Calculated properties

According to PBEsol, NiAs-type TiAs (P63/mmc) has a mean atomic volume of 17.1 Å^3/atom.
At the rev-vdW-DF2 level, CoPSe3 (R-3) (4 GPa) shows a mean atomic volume of 18.1 Å^3/atom.